- HfZrCu2 (space group P4mm): DFT (PBEsol) direction-averaged ρλ 10.84 10⁻¹⁶ Ω m², (ρλ)_ab 9.745 10⁻¹⁶ Ω m², ρλ figure of merit for c-axis transport 13.97 10⁻¹⁶ Ω m², ν (Hill average) 0.313, polycrystalline longitudinal sound velocity 4.591 km s⁻¹, polycrystalline transverse sound velocity 2.396 km s⁻¹
- LuO2 (space group C2/m): hybrid DFT (HSE06) calculated band gap 5.93 eV
- PtPbSbO6 (space group No. 149): optB88-vdW density of states within about 0.2 eV of the Fermi energy 0.351 states/eV per atom
- ordered Sn0.5Si0.5P (space group No. 122): HSE03 calculated band gap 0.00 eV
- KTlCu2Br4 (space group No. 23): DFT (LDA) electron effective mass m* 2.70 m_e
- B4PAsSb2 (space group No. 25), pressurized to 6 GPa: mTASK calculated smallest valence-to-conduction band gap at the same k-point 0.361 eV
- CaAl2Si2-type BaMg2As2 (space group No. 164): DFT (r2SCAN) (remark: without LO-TO splitting) ω_max(Γ) 276 cm-1
- ordered In0.5Ga0.5Bi (space group No. 156): DFT (PBEsol) single-crystal elastic constant C33 75.03 GPa, single-crystal elastic constant C44 14.37 GPa, ν (Hill average) 0.310, polycrystalline longitudinal sound velocity 2.900 km s⁻¹, polycrystalline transverse sound velocity 1.522 km s⁻¹, elastic Debye temperature θD 155.3 K
- InYO2 (space group No. 194): SevenNet-0 (machine-learned potential) (remark: doubtful: it relaxed to a cell whose proportions differ from the given one's by over 8%) lowest zone-center optical phonon frequency (negative if imaginary) -40.09 cm-1
- La4AgAl (space group No. 123): DFT (r2SCAN) unit-cell edge length a 3.917 Å, c-axis length 11.81 Å, D_calc 6.327 g/cm^3, average nearest-neighbor distance 3.280 Å, mean Ag–neighbor distance (8 nearest neighbors) 3.294 Å
- TeSeO6 (space group No. 148), +2.4% [0001] uniaxial strain, lateral dimensions fixed: DFT (r2SCAN) total (electronic + ionic) dielectric constant 18.4
- PtPd3 (space group No. 187): EAM (force field) volume per atom 14.8 Å3/atom
- Zr2TiO (space group C2/c): r2SCAN+D3(BJ)-ATM volume per atom 16.4 Å3/atom
- Ba4BiSb3O10 (space group P1): DFT (r2SCAN) lowest zone-center optical phonon frequency (negative if imaginary) 37.70 cm-1, direction-averaged optical dielectric constant 4.561, n_avg (long-wavelength limit, mean over directions) 2.136
- zinc telluride: DFT (LDA) calculated smallest valence-to-conduction band gap at the same k-point 1.290 eV [observed: band gap = 2.26 eV (cubic, 300 K)]
- ordered Cd0.5Zn0.5Te (space group No. 156): DFT (r2SCAN) ΔHf -0.54 eV/atom